r²SCAN predicts that NbTiHfC3 (space group Imm2) has an energy of formation of -0.91 eV/atom.
r²SCAN gives Zn2CuSc3N (space group Fd-3m) an energy of formation of -0.87 eV/atom.
r²SCAN predicts that CoVAs (space group F-43m) has an energy of formation of -0.38 eV/atom.
r²SCANh gives AgThAsO (space group P4/nmm) an energy of formation of -2.09 eV/atom.
r²SCAN gives IrPt (space group P4/nmm) an energy of formation of 0.01 eV/atom.
r²SCAN predicts that AlRe5WV3 (space group I4/mmm) has an energy of formation of -0.35 eV/atom.
r²SCAN+rVV10 predicts that Bi4Na5S9 (space group I4/mmm) has an energy of formation of -0.86 eV/atom.
r²SCAN gives Ta2TiLu2Si4 (space group P41) an energy of formation of -0.84 eV/atom.
LDA gives Pt7IrMo (space group Fmm2) an energy of formation of -0.19 eV/atom.
HSE predicts that orthorhombic TiSm2O5 has an energy of formation of -3.54 eV/atom.
r²SCAN predicts that TiAlLaBaO6 (space group F-43m) has an energy of formation of -3.47 eV/atom.
r²SCAN+rVV10 gives SnZn3As2Te2 (space group P-4m2) an energy of formation of -0.39 eV/atom.
r²SCAN predicts that Ta2VIr2PtAl2Sb (space group I-4m2) has an energy of formation of -0.68 eV/atom.
r²SCAN+rVV10 gives Hf5Sc2O13 (space group P-1) an energy of formation of -3.83 eV/atom.
r²SCAN+D3 predicts that Nb6C3P2SI (space group R3m) has an energy of formation of -0.82 eV/atom.
r²SCAN predicts that SnBa2B6O6S6 (space group R-3) has an energy of formation of -1.83 eV/atom.
r²SCAN gives V4Ti2Ge3C4 (space group P-6m2) an energy of formation of -0.61 eV/atom.
r²SCAN+rVV10 predicts that ZrSiBi (space group P4/nmm) has an energy of formation of -0.47 eV/atom.
r²SCAN+rVV10 predicts that Co4GeC13O13 (space group P-1) has an energy of formation of -0.64 eV/atom.
r²SCAN+rVV10 predicts that InGaN2 (space group Pmc21) has an energy of formation of -0.40 eV/atom.
r²SCAN+rVV10 predicts that FeCu2I4 (space group I-4) has an energy of formation of -0.22 eV/atom.
r²SCAN+rVV10 gives SnHfN2 (space group R3m) an energy of formation of -0.85 eV/atom.
HSE gives rhombohedral barium titanium oxide (space group R3m) an energy of formation of -3.23 eV/atom. Experimentally, BaTiO3 (P4mm) has a formation enthalpy of -1659.8 kJ/mol (298 K).
r²SCAN+rVV10 gives Sc6Sb2N5 (space group P63/mmc) an energy of formation of -1.83 eV/atom.
r²SCAN gives Hf2ScN (space group C2221) an energy of formation of -0.99 eV/atom.
r²SCAN+rVV10 gives Cd3Te2Cl2 (space group P42/nmc) an energy of formation of -0.87 eV/atom.
r²SCAN gives Al2Au6Hf7N5 (space group Cm) an energy of formation of -0.85 eV/atom.
r²SCAN+U gives HfV2O6H2 (space group Pnma) an energy of formation of -2.46 eV/atom.
r²SCAN gives AuTaO3 (space group C2/m) an energy of formation of -2.10 eV/atom.
r²SCAN predicts that Zr5Hf2B4N4 (space group P63/mmc) has an energy of formation of -1.48 eV/atom.
r²SCAN predicts that Ni3Mn2La (space group Cmmm) has an energy of formation of -0.21 eV/atom.
r²SCAN gives Hf2Te (space group C2/m) an energy of formation of -0.56 eV/atom.